Simulation summary

BiCoCu (F4̄3m); HSEsol; calculated E_gap: 0.00 eV
C₆H₁₈Cr₂N₁₂ (R3̄), at 1 GPa; r2SCAN meta-GGA; calculated E_gap: 2.80 eV
Cd₂CuGaS₄ (Pmn2₁), on the lattice of CuCd2GaSe4; GW (G₀W₀@r2SCAN); calculated E_gap: 0.94 eV
PtSbSr (P6₃/mmc); r2SCAN meta-GGA; calculated E_gap: 0.00 eV
cubic LAO (Pm3̄m); r2SCANh; calculated E_gap: 4.78 eV; vs measured: LaAlO3 (amorphous): band gap = 5.6 eV
Co₄Ge₄Pt (I4/mmm); GGA-PBEsol; calculated E_gap: 0.00 eV
Mo3Co3Al2 (R32); HSE06 hybrid DFT; calculated E_gap: 0.00 eV
C₁₈H₁₂N₄ (P1̄), -1.5% biaxial strain in the (001) plane; HSE06+D3; calculated E_gap: 2.30 eV
O₃RbSn₂Tl (R3̄m); DFT-LDA; calculated E_gap: 0.70 eV
ordered Al₂SiSe₀.₅S₀.₅ (Aem2); r2SCAN+D3(BJ); calculated E_gap: 0.52 eV
ordered SnS₀.₂Se₀.₆Te₀.₂ (I4mm), at 1 GPa; HSE06 hybrid DFT (remark: doubtful: the gap is so narrow that the bands may be crossed or inverted); calculated E_gap: 0.13 eV
Rb2KHg3Bi2 (R-3m); HSE06 hybrid DFT; calculated E_gap: 0.00 eV
C₄SiTa₂V (P3m1); MS-B86bl; calculated E_gap: 0.00 eV
bismuth diselenide (C2/m), -1.2% uniaxial strain along [010]; r2SCAN+D3(BJ); calculated E_gap: 0.93 eV
AsF₃O₄Sn₃ (P1), on the lattice of Ge3AsO4F3; HSE06 hybrid DFT; calculated E_gap: 4.15 eV
Al₃Co (P6₃/mmc); HSE06 hybrid DFT; calculated E_gap: 0.00 eV
ordered PbHg₃Se₂Te₁.₅S₀.₅ (Fmm2), on the lattice of Pb2Cd6Se4Te3S; HSE06 hybrid DFT; calculated E_gap: 0.85 eV
sodium niobium oxide (P4mm), +1.8% shear strain between [001] and [110]; RS-DDH; calculated E_gap: 3.62 eV; vs measured: unstrained NaNbO3 (Pbcm): band gap = 3.4 eV (photoconductivity)
TlCuTiTe3 (P21/m); HSE06 hybrid DFT; calculated E_gap: 0.62 eV
zirconium molybdate (P3̄m1); mTASK; calculated E_gap: 4.33 eV
Fe₂MnPd₂Pt (P4mm); HSE06 hybrid DFT; calculated E_gap: 0.00 eV
Ge₄PdSc₅ (P4/mmm); vdW-DF2; calculated E_gap: 0.00 eV
S₄Se₂Ta₂W (P3m1); HSE06+D3(BJ); calculated E_gap: 0.00 eV
strontium aluminum tantalate (P4/mmm), P4/mmm order with 67% unlike pairs; HSE06 hybrid DFT; calculated E_gap: 4.25 eV